Computed values

r²SCAN on HSE06 geometries run on monoclinic zirconia, pair made of nitrogen on the oxygen site and magnesium on the zirconium site, charge 0, spin 1/2, on the O site with 3 Zr at a mean 2.09 Å, about C1 symmetry, nucleus: Zr with 7 O at 2.06 to 2.28 Å, 3.02 Å from the atom with the most spin finished: quadrupole coupling eQVzz/h of ⁹¹Zr = 33.7 MHz, net spin on the atom (in its Voronoi cell) = 0.009 electrons